Calculated properties

Mo2S3Se, sheet, -1.5% uniaxial strain along a shortest lattice vector / r²SCAN (remark: doubtful) / E_vac − E_VBM 5.8 eV
monoclinic PbGeSi2O8 [C2] / GGA-PBEsol / density ρ 4.260 g cm⁻³ / nearest-neighbor distance averaged over all atoms 1.689 Å / lattice parameter a 6.956 Å / lattice parameter b 6.997 Å / unit-cell edge length c 7.432 Å / conventional unit cell angle β 90.24 °
Hf3VSe8, sheet / revPBE (remark: doubtful) / work function Φ 5.1 eV
orthorhombic Bi4O4TeSe [Cmmm], -1% [010] uniaxial strain / r²SCAN / theoretical Eg 0.4 eV
tetragonal ThRu2Ge2 [I4/mmm] / LDA / DOS within ~0.2 eV of EF 0.491 states/eV per atom
monoclinic Y2Sc2InN5 [Cm] / PET-OMat-S (machine-learned potential) / volume per atom 13 A^3/atom
monoclinic ordered W0.5Mo0.5Te2 [Cm] / rev-vdW-DF2 / volume per atom 26 A^3/atom
HfNb2N3 [P-3m1] / GGA-PBEsol / DOS within ~0.2 eV of EF 0.407 states/eV per atom
hexagonal CuNi3In2 [P-6m2] / RPBE / volume per atom 17 A^3/atom
tetragonal ordered GaP0.5Sb0.5 [P-4m2] / LDA / volume per atom 24 A^3/atom
trigonal W2Zr2S5Se3 [P3m1] / GFN1-xTB (tight binding) (remark: doubtful: it relaxed to a cell whose proportions differ from the given one's by over 8%) / volume per atom 20 A^3/atom
Zn2PBr [R-3m] / GGA-PBE / DOS within ~0.2 eV of EF 0.173 states/eV per atom / ⟨vF⟩ 6.328 10⁵ m/s